{"compound": "Pd8P", "space_group": "Pnma", "system": "(101) surface", "method": "r²SCAN", "specific surface energy [J/m²]": 1.5}
{"compound": "tetragonal F5 H4 K1(1 1 0)", "space_group": "I4_1/a, tetragonal", "method": "r2SCAN+rVV10", "specific surface energy [J/m²]": 0.2}
{"compound": "hP12-WB2(0001)", "space_group": "P6_3/mmc, hexagonal", "method": "r²SCAN", "specific surface energy [J/m²]": 3.0}
{"compound": "orthorhombic Be1 Pt1(0 2 1)", "space_group": "Cmcm, orthorhombic", "method": "GGA-PBE", "specific surface energy [J/m²]": 1.7}
{"compound": "AcPt2Pb2", "space_group": "P4/nmm", "system": "(112) surface", "method": "r²SCAN", "specific surface energy [J/m²]": 0.6}
{"compound": "cubic Cs2 S1(2 1 0)", "space_group": "Fm-3m, cubic", "method": "r2SCAN+rVV10", "specific surface energy [J/m²]": 0.3}
{"compound": "monoclinic Ba1 H1 P1(1 1 0)", "space_group": "P2_1/m, monoclinic", "method": "r2SCAN+rVV10", "specific surface energy [J/m²]": 0.4}
{"compound": "tetragonal Cs1 Ru2 Sc4 Te1(0 0 1)", "space_group": "P4/nmm, tetragonal", "method": "GGA-PBE", "specific surface energy [J/m²]": 0.2}
{"compound": "trigonal Cl1 I1 Mg1(10-10)", "space_group": "P-3m1, trigonal", "method": "r2SCAN+rVV10", "specific surface energy [J/m²]": 0.2}
{"compound": "orthorhombic Ac1 Ge2 Ni1(1 3 1)", "space_group": "Cmcm, orthorhombic", "system": "without spin polarization", "method": "r²SCAN", "specific surface energy [J/m²]": 1.0}
{"compound": "orthorhombic Ba2 Ge2 Mg1(0 1 0)", "space_group": "Cmcm, orthorhombic", "method": "r²SCAN", "specific surface energy [J/m²]": 0.3}
{"compound": "orthorhombic Ca1 Ga2 Sc1(0 0 1)", "space_group": "Pmmn, orthorhombic", "method": "GGA-PBE", "specific surface energy [J/m²]": 0.5}
{"compound": "hexagonal Be1 Nd1 Si1(0001)", "space_group": "P6_3/mmc, hexagonal", "method": "r²SCAN", "specific surface energy [J/m²]": 1.7}
{"compound": "orthorhombic Au3 Ba2 Cs1(0 1 0)", "space_group": "Cmcm, orthorhombic", "method": "GGA-PBE", "specific surface energy [J/m²]": 0.0}
{"compound": "cubic Au1 Li2 Sn1(1 1 1)", "space_group": "F-43m, cubic", "method": "GGA-PBE", "specific surface energy [J/m²]": 0.6}
{"compound": "AcThN2", "space_group": "R-3m", "system": "(10-17) surface", "method": "GGA-PBE", "specific surface energy [J/m²]": 0.9}